Computed values

Formula; Space group; Theory; Result
rutile OsO2; -; DFT (r2SCAN); "CIE L* 86; CIE 1976 a* coordinate -12; yellowness (b*) 72; C* (CIELAB color) 73"
Ag2ZnAl3; P63/mmc; DFT (r2SCAN); volume per atom 16.1 Å³ per atom
Sr2FeNbO6; I4/m; r2SCAN+U; formation energy from the elements -2.95 eV per atom
HfZrPtCu; Amm2; DFT (r2SCAN); "5d orbital population per Hf atom (occupied states) 3.0; occupied Hf 5d band centre relative to EF -2.69 eV; 4d orbital population per Zr atom (occupied states) 3.1; occupied Zr 4d band centre relative to EF -2.29 eV; 5d orbital population per Pt atom (occupied states) 8.8; occupied Pt 5d band centre relative to EF -4.44 eV"
Cs3RhO3; Cmcm; r2SCAN+rVV10; "5p orbital population per Cs atom (occupied states) 5.9; Cs 5p-band center vs. VBM (occupied states) -9.30 eV; 4d orbital population per Rh atom (occupied states) 7.4; Rh 4d-band center vs. VBM (occupied states) -3.05 eV; 2p orbital population per O atom (occupied states) 5.0; O 2p-band center vs. VBM (occupied states) -3.71 eV"
Pd6AuGe; P4/mmm; DFT (r2SCAN); volume per atom 15.2 Å³ per atom
Ni2AuAl3; P4/mmm; DFT (r2SCAN); volume per atom 13.2 Å³ per atom
Y2Mn2B2C; C2/m; DFT (r2SCAN); volume per atom 13.8 Å³ per atom
Sr2Au7In2; C2/m; DFT (r2SCAN); "first-neighbor distance r(Au–In) 2.74 Å; minimum Au–Au interatomic distance 2.78 Å; first-neighbor distance r(Sr–Au) 3.16 Å"
CsCa(CO3)2; C2/c; DFT (r2SCAN); "mean net atomic charge of Cs from Bader analysis 0.91 e; mean net atomic charge of Ca from Bader analysis 1.69 e; mean net atomic charge of C from Bader analysis 2.40 e; mean net atomic charge of O from Bader analysis -1.23 e"
Rb2TbGaSi4O12; C2/c; DFT (r2SCAN); "mh* (∥ b) 5.5 m_0; c-axis hole effective mass 34 m_0"
C11H14ClN3O2S; P-1; hybrid DFT (HSE06); "theoretical minimum direct band gap 4.32 eV; theoretical energy gap including spin-orbit interaction 4.32 eV"